We ran linear response in PBEsol on In3LaTe4 in Pm-3m, No. 221 and found that its EPC constant λ is 0.69.